Simulation summary

DFT-r2SCAN gives CaPd5Si2 (calcium palladium silicide) (Immm) a 4d orbital population per Pd atom (occupied states) of 9.3, an EF-referenced center of mass of the occupied Pd 4d partial DOS of -3.54 eV, a 3p orbital population per Si atom (occupied states) of 2.8 and an EF-referenced center of mass of the occupied Si 3p partial DOS of -4.19 eV.
r2SCAN+U gives BiSnMoO6 (P42nm) a net magnetization of 0.098 T.
DFT-HSE06 predicts that AgMn3Sn2S8 (silver manganese tin sulfide) (R3m) has a theoretical E_gap of 0.00 eV.
DFT-r2SCAN predicts that ScMgB (scandium magnesium boride) (P-3m1) has a maximum ρλ over the transport axes of 24.5 ×10⁻¹⁶ Ω m².
DFT-r2SCAN gives the Ca-Ni-Sn compound CaNiSn3 (Cmmm) an Im ε_inter at ħω = 3 eV of 14 and an Im ε_inter at ħω = 5 eV of 7.1.
r2SCAN+SOC gives Li2CdSnS4 (lithium cadmium tin sulfide) (Pmn21) a r2SCAN gap with SOC of 2.45 eV. Experimentally, it has a band gap of 3.26 eV (orthorhombic).
r2SCAN+rVV10 gives SiBiP (Cc) a volume of 24.9 A^3/atom.
r2SCAN+rVV10 gives MgHgSe2 (P3m1) an elastic modulus c11 of 71.7 GPa, an elastic modulus c12 of 45.6 GPa, an elastic modulus c13 of 36.8 GPa, an elastic modulus c33 of 80.6 GPa, an elastic modulus c44 of 11.8 GPa and an elastic modulus c14 of 0.3 GPa.
r2SCAN+rVV10 predicts that La4ScTe5 (lanthanum scandium telluride) (I4/mmm) has a lightness (L*) of 49, an a* (CIELAB colour) of 6, a CIELAB b* of -5 and a chroma (C*ab) of 8.
DFT-r2SCAN predicts that BaCaRu2Si2 (barium calcium ruthenium silicide) (P4mm) has an Im ε_inter at ħω = 0.5 eV of 21, an Im ε_inter at ħω = 0.75 eV of 27, an Im ε_inter at ħω = 1 eV of 21, an Im ε_inter at ħω = 1.25 eV of 14, an Im ε_inter at ħω = 1.5 eV of 16 and an Im ε_inter at ħω = 2 eV of 11.
DFT-HSE06 gives Cs4AmF10 (cesium americium fluoride) (C2/m) a theoretical direct band gap of 2.48 eV.
DFT-r2SCAN predicts that Nd2SiO4Se (Pbcm) has a 4p orbital population per Se atom (occupied states) of 4.8 and an occupied Se 4p band centre relative to the VBM of -1.48 eV.